rev-vdW-DF2 predicts that SiCH3(ads) on CoSi2(111) with Si termination has a net Bader charge on the adsorbate of 0.34 e, a work function change on adsorption (one adsorbate per 1.12 nm²) of -0.49 eV and a highest harmonic wavenumber of the adsorbate of 3034 cm-1.
r²SCAN+rVV10 gives the reaction O-H* + Ru(EtCp)(dmpd) → O-Ru(EtCp)* + Hdmpd (first ligand exchange; dmpd = 2,4-dimethylpentadienyl) on low-cristobalite SiO$_{2}$(101) with 4.9 single silanol groups per square nanometre (1.63 nm² cell) a length of the new Ru-O bond in the product of 1.93 Å.
r2SCAN meta-GGA predicts that an In atom (bonded to 6 O at 2.13 to 2.39 Å) in In-Zn-O in the amorphous phase (In:Zn at. ratio 5:1) (defect-free, quenched sample 2) (remark: such values missed their lab check, which had only other elements; a learned potential made the glass) has a quadrupole coupling C_Q of ¹¹⁵In of 226 MHz and a field-gradient asymmetry η of 0.56.
optB88-vdW//rev-vdW-DF2 predicts that the splitting of cyclo[CH$_{2}$CH$_{2}$CH$_{2}$CHCHCH] into cyclohexa-1,3-diene and atomic hydrogen on ruthenium (10-15) (all species adsorbed) (chd: 1,3-cyclohexadiene) (remark: not checked against measurements) has a reaction energy (each species adsorbed separately) of -0.39 eV.
r²SCAN on r²SCAN+rVV10 geometries gives the reaction Si-Si + H2 → Si-H + H-Si of one molecule with one Si-Si bond in hydrogenated amorphous silicon, with 10% H (modelled as H12Si108) (at one 2.33 Å bond picked as typical, with the attacked Si bonded to 4 Si, and the leaving Si to 4 Si at angles of 89°, 111° and 134° to the bond) (remark: barely checked against measurements; a learned potential made the glass; other bonds change too; some cells of the glass have a lower form; probably about 0.2 eV too low, to judge by coupled cluster on molecules) a transition-state energy (relative to the free gas and the empty glass) of 1.86 eV.
rev-vdW-DF2 gives CH$_{2}$ adsorbed on the CH$_{3}$-precovered (8.5 nm⁻²), Al/Ni-terminated NiAl(110) surface (0.94 nm² cell) (remark: the layer rearranges into a higher form than its reference, and a lower one may exist) a shortest bond from adsorbate C to surface Al of 1.99 Å, a shortest bond from adsorbate C to surface Ni of 2.02 Å and a longest C-H bond length within the adsorbate of 1.13 Å.
rev-vdW-DF2//r²SCAN+rVV10 gives the etch step (*Si)GeCl3 + Cl(g) → *Si• + GeCl4(g) (Cl• breaking the last Ge-Si back bond, from the Ge side; once the site has reacted with 2 Cl2; Ge in place of the reacting Si atom) on (2×1)-reconstructed Si(100) carrying one Cl on every dimer atom (1.18 nm² cell) (remark: not checked against measurements; includes the strain of a crowded layer; without the halogen atom's spin-orbit coupling) an adsorption energy before reaction (negative if bound) of -0.48 eV and a reaction energy (from the separated reactants to the separated products) of -3.55 eV.
PBE0-D3(BJ) predicts that the gas-phase reaction TiCl4(SMe2) → TiCl4 + Me2S (remark: not checked against measurements) has a bond dissociation enthalpy at 298 K of 54.5 kJ/mol and a reaction entropy at 298 K and 1 bar of 154 J/(mol K).
r²SCAN+rVV10 on rescaled PBEsol geometries gives an atomic F adsorbate on the (111)-oriented surface of copper (space group Fm-3m, #225) (unreconstructed, with the A step (close-packed, with a square microfacet), on the vicinal (557) surface with terraces 12.4 Å wide, one F per 7.6 Å of step) (remark: not checked against measurements) a binding energy to the step (from its best terrace site to its best step site, positive if it gathers at steps) of 0.36 eV, a change in the step energy per length (on moving the F from the terrace to the step) of -47 meV/Å, a log10 of the ratio of its best step site's occupancy to its best terrace site's (dilute Boltzmann estimate at 25 °C) of 6.1, a log10 of the ratio of its best step site's occupancy to its best terrace site's (dilute Boltzmann estimate at 200 °C) of 3.8 and a log10 of the ratio of its best step site's occupancy to its best terrace site's (dilute Boltzmann estimate at 400 °C) of 2.7.
r2SCAN meta-GGA predicts that the complex formed by substitutional chlorine on the carbon site and the silicon vacancy ($\mathrm{Cl_{C}}$–$\mathrm{V_{Si}}$) in 4H-carborundum (space group P6$_{3}$mc, #186) (4H polytype, charge -1, on the Si site with 4 C at 1.88 to 1.89 Å and the C site with 4 Si at 1.88 to 1.90 Å) (remark: such values missed their lab check) has an initial-state C 1s binding-energy shift from the perfect crystal (mean over 2 atoms 2.4 Å from the defect's centre, the lower in value of 2 sorts there) of -2.05 eV, an initial-state C 1s binding-energy shift from the perfect crystal (one atom 2.4 Å from the defect's centre, the higher in value of 2 sorts there) of -1.92 eV and an initial-state C 1s binding-energy shift from the perfect crystal (one atom 3.0 Å from the defect's centre) of -0.36 eV.
r²SCAN+rVV10 predicts that the reaction Si-C + H2O → Si-OH + H-C of one molecule with one Si-C bond in Si$_{40}$O$_{40}$N$_{18}$C$_{10}$H$_{14}$ model of amorphous SiOCN with 11 at.% hydrogen (at one 1.98 Å bond picked for a low transition state, with the attacked Si bonded to 3 O and 1 C, and the leaving C to 2 H and 2 Si at angles of 101°, 102° and 140° to the bond, in the product) (remark: the glass is a bond-switching model) has a distance from the attacked Si to the leaving C of 4.35 Å, a distance from the attacked Si to the molecule's O of 1.62 Å, a distance from the molecule's O to the transferred H of 2.22 Å and a distance from the leaving C to the transferred H of 1.09 Å.
rev-vdW-DF2 predicts that the reaction Ir(acac)(CO)2* → Ir(CH3C(O)CC(CH3)O)(CO)2* + H* on Ir(111) precovered with 5.0 O per nm² (1.61 nm² cell, acac: acetylacetonate) (remark: this method missed its lab check on clean surfaces' barriers) has an activation barrier from the adsorbed reactant of 1.32 eV, a reverse activation barrier from the separately adsorbed products of 1.46 eV and an energy of the transition state relative to the gas-phase reactant of -1.18 eV.
RPBE + transition-state theory with r²SCAN vibrations gives V_Rh-V_Si divacancy in Rh$_{2}$Si (space group Pnma, #62) (remark: the same calculation in r2SCAN missed its lab check on diffusion in compounds; a lower path may exist) a log10 of the defect's own diffusion coefficient in cm²/s at 300 °C (along c) of -12.4.
r²SCAN ΔSCF gives an O atom (neighbours Zn at 1.98 Å (which has 4 O), Zn at 2.18 Å (4 O), In at 2.21 Å (6 O), In at 2.25 Å (6 O); 1.75 Å from the defect) at an O vacancy holding one H (charge +1; as H on metal; the missing O was bonded to 1 In, 1 Ga and 2 Zn; nearest metals Ga at 1.9 Å, Zn at 2.0 Å, In at 2.1 Å, Zn at 2.6 Å and Ga at 3.5 Å) in a-InGaZnO$_{4}$ obtained at a quenching rate of 270 K ps⁻¹ (remark: not checked against measurements; a learned potential made the glass; without the cell's charged background, about 0.2 eV higher per unit of positive charge) a core-level O 1s binding-energy shift (relative to its element's mean in the defect-free film) of -0.30 eV.
ωB97M-V with measured sublimation enthalpies and rev-vdW-DF2's formation energy of the solid predicts that the reaction Ru(Me-amd)2(CO)2(g) + 2 SiH3Cl(g) → RuSi(s) + 2 CH3NCCH2(g) + SiCl2(g) + 2 HCN(g) + 2 CO(g) + 6 H2(g) (Me-amd: N,N'-dimethylacetamidinate) (remark: this method missed its lab check) has a reaction enthalpy at 298 K of 6.85 eV.
CCSD(T)//ωB97X-D3(BJ) gives Mn(O$_{2}$CH) → Mn + O$_{2}$CH (gas phase) (remark: not checked against measurements) a bond dissociation energy at 0 K of 3.95 eV.
r²SCAN+rVV10 gives the reaction Si-C + NH3 → Si-NH2 + H-C of one molecule with one Si-C bond in hydrogen-free a-SiOC containing 9 at.% carbon (Si$_{42}$C$_{10}$O$_{64}$ cell) (at one 1.97 Å bond picked as typical, with the attacked Si bonded to 3 O and 1 C, and the leaving C to 4 Si at angles of 100°, 110° and 111° to the bond) (remark: this method missed its lab check on reaction energies; the glass is a bond-switching model; other bonds change too) a free energy of reaction (each gas at 1 bar, 25 °C) of 0.96 eV, a free energy of reaction (each gas at 1 bar, 400 °C) of 1.66 eV and a free energy of reaction (each gas at 1 bar, 900 °C) of 2.57 eV.
B3LYP-D4/C-PCM predicts that the second transition state in the aqueous cleavage of the Si-Si bond of Si(BH3⁻)(SiH3)(OH)-SiH3 (a cluster model of silicon with boron) by F⁻ (3 further explicit waters, etchant at 1 mol/L, direct path with no adduct; at this point: H transfer) (remark: continuum solvation is poor at so high a charge) has a Si-Si distance (bond to the leaving group) of 4.071 Å and a magnitude of the imaginary frequency of 1104 cm-1.
r2SCAN meta-GGA gives substitutional nickel on the titanium site ($\mathrm{Ni_{Ti}}$) in titanium diboride (space group P6/mmm, #191) a Bader charge of Ni of 0.43 e, a magnetic moment of Ni of 0.0 μB, a relaxation volume of -0.7 Å³ and a shortest Ni-B distance of 2.22 Å.
DFT (PBEsol) predicts that Ni$_{2}$CaSi$_{2}$ (space group I4/mmm, #139) (r2SCAN structure) has a product ρλ of resistivity and mean free path (constant mean free path, along a) of 8.73 ×10⁻¹⁶ Ω m², a product ρλ of resistivity and mean free path (constant mean free path, along c) of 11.1 ×10⁻¹⁶ Ω m² and a product ρλ of resistivity and mean free path (constant mean free path, from the conductivity's mean over directions) of 9.39 ×10⁻¹⁶ Ω m².
r2SCAN meta-GGA predicts that an O atom (bonded to 3 In and 1 Zn; 2.97 Å from the defect) at an O vacancy holding one H (charge -1; as H on metal; the missing O was bonded to 1 In, 1 Ga and 1 Zn; nearest metals Ga at 1.4 Å, In at 1.8 Å, Zn at 2.2 Å, In at 3.2 Å and Zn at 3.3 Å) in amorphous indium gallium zinc oxide with an atomic ratio of In:Ga:Zn = 4:2:3 (remark: such values missed their lab check; a learned potential made the glass; it may ionize in a larger cell; metals trap two of the electrons, and in HSE06 such forms are almost never as stable as charge +1) has a quadrupole coupling C_Q of ¹⁷O of 1.51 MHz and a field-gradient asymmetry η of 0.12.
PBEsol + transition-state theory with r²SCAN vibrations predicts that YAl$_{3}$ (space group P6$_{3}$/mmc, #194) (0.2 at.% excess Al) (remark: the same calculation in r2SCAN missed its lab check on diffusion in compounds; a lower path may exist) has a Arrhenius activation energy at 300 °C of the net-transport (not tracer) diffusivity of Y (in the basal plane) of 3.63 eV, a log10 of the net-transport (not tracer) diffusivity of Y in cm²/s at 100 °C (in the basal plane) of -51.4, a log10 of the net-transport (not tracer) diffusivity of Y in cm²/s at 300 °C (in the basal plane) of -34.3 and a log10 of the net-transport (not tracer) diffusivity of Y in cm²/s at 400 °C (in the basal plane) of -29.5.
r²SCAN+rVV10 predicts that HfO$_{2}$:Lu (Pca2₁, 18.8% cation-site substitution, 4.69% of O sites vacant for charge balance) (stress-free, one quasi-random Hf26Lu6O61 cell, lowest unconstrained path found for polarization reversal in 32 formula units) (remark: the polar phase is strongly distorted; a more distorted form of the stress-free polar phase is lower) has a volume per cation site (at the transition state) of 33.89 Å³ and a calculated band gap (at the transition state) of 4.16 eV.
r²SCAN+rVV10 gives an antipolar Pbca ZrO$_{2}$ (001) slab in vacuum (8 cation layers) (indexed on a 10.1 × 5.3 × 5.1 Å cell, bare) (remark: not checked against measurements) an effective coordination number in cation layer 1 (counted from the surface, mean of both faces) of 4.9, an effective coordination number in cation layer 2 (counted from the surface, mean of both faces) of 6.7, an effective coordination number in cation layer 3 (counted from the surface, mean of both faces) of 6.8 and an effective coordination number in cation layer 4 (counted from the surface, mean of both faces) of 6.8.
r²SCAN+rVV10 gives the ligand transfer F* + GeCl4 → Cl* + GeFCl3, which hands Cl to a top Al atom (originally bonded to 6 F) on α-AlF$_{3}$(01-12) at its sixfold-coordinated site (1.92 nm² cell) a length of the new Cl-Al bond in the product of 2.14 Å.
scalar-relativistic r²SCAN predicts that an isolated pair of neutral He and Rb atoms (lowest electronic state found) has an energy of the next electron configuration found above the lowest (0.07 Å apart) of 0.16 eV, an energy of the next electron configuration found above the lowest (0.1 Å apart) of 0.40 eV, an energy of the next electron configuration found above the lowest (0.125 Å apart) of 0.71 eV, an energy of the next electron configuration found above the lowest (0.15 Å apart) of 0.88 eV, an energy of the next electron configuration found above the lowest (0.2 Å apart) of 0.75 eV and an energy of the next electron configuration found above the lowest (0.25 Å apart) of 0.58 eV.
r²SCAN + SOC predicts that CuTe2 (space group Pa-3) (r2SCAN structure) has a ballistic conductance per area (across the (001) plane) of 0.329 ×10¹⁵ S/m², a ballistic conductance per area (across the (110) plane) of 0.337 ×10¹⁵ S/m² and a ballistic conductance per area (across the (111) plane) of 0.346 ×10¹⁵ S/m².
B2GP-PLYP-D3(BJ)//ωB97X-D3(BJ) gives the gas-phase dissociative electron attachment e⁻ + WI3 → WI2⁻ + I (remark: not checked against measurements) a thermochemical threshold energy at 0 K of 1.06 eV.
r²SCAN + T-matrix and Boltzmann transport predicts that Hf on Si's site in beta-Si3N4 (space group P63/m) (neutral, 1e20 defects/cm³) (remark: this method missed its lab check; this method makes the pure crystal's conductivity far too high) has a mean phonon-defect scattering rate (2 THz) of 17 ns⁻¹, a mean phonon-defect scattering rate (3 THz) of 500 ns⁻¹, a mean phonon-defect scattering rate (4 THz) of 420 ns⁻¹, a mean phonon-defect scattering rate (6 THz) of 120 ns⁻¹, a mean phonon-defect scattering rate (8 THz) of 150 ns⁻¹ and a mean phonon-defect scattering rate (12 THz) of 130 ns⁻¹.
harmonic transition-state theory on rev-vdW-DF2 gives the reaction CH3N(C)CH2CCH* → CH3N(C)CH2C* + CH* on Ni(111) (remark: this method missed its lab check on barriers) a log10 of the forward rate constant in s⁻¹ (200 °C) of 0.9, a log10 of the forward rate constant in s⁻¹ (300 °C) of 3.0, a log10 of the forward rate constant in s⁻¹ (400 °C) of 4.5 and a log10 of the backward rate constant in s⁻¹ (300 °C, per site at unit coverages) of 6.4.
rev-vdW-DF2//r²SCAN+rVV10 gives an inhibitor layer of octylphosphonic acid (bound by OctPO3H2 → OctPO3H2*) on a-Al$_{2}$O$_{3}$ with an OH site density of 7.2 sites/nm² (1.11 nm² cell) (remark: r2SCAN+rVV10 missed its lab check on layers' densities and losses; one patch of a glass that a learned potential made; some protons have moved; the slab has a lower form) a reaction energy per added molecule (from 0 to 0.9 per nm²) of -2.44 eV, a reaction energy per added molecule (from 0.9 to 1.8 per nm²) of -2.28 eV, a reaction energy per added molecule (from 1.8 to 2.7 per nm²) of -1.71 eV, a reaction energy per added molecule (from 2.7 to 3.6 per nm²) of -2.32 eV, a reaction energy per added molecule (from 3.6 to 4.5 per nm²) of -1.74 eV and a reaction energy per added molecule (from 4.5 to 5.4 per nm²) of -0.25 eV.
LAK predicts that Ta2B (space group I4/mcm) (r2SCAN structure) (remark: the lattice has imaginary phonons at 295 K in one or more functionals) has a mean Fermi velocity of 5.49 ×10⁵ m/s.